Q: What does r²SCAN ΔSCF on r²SCAN+rVV10 geometries give for a C atom (bonded to 3 H and Al) of intact adsorbed AlMeCl2 on α-cristobalite SiO2(101) surface with 4.9 single silanol groups per nm² (surface concentration Γ = 0.61 nm⁻²) (remark: not checked against measurements)?
A: The core-level C 1s binding-energy shift (relative to C bonded to 3 H and Al in gaseous AlMeCl2) is -1.37 eV, the initial-state part of the C 1s shift (relative to C bonded to 3 H and Al in gaseous AlMeCl2) is -0.85 eV and the final-state (screening) part of the C 1s shift (relative to C bonded to 3 H and Al in gaseous AlMeCl2) is -0.52 eV.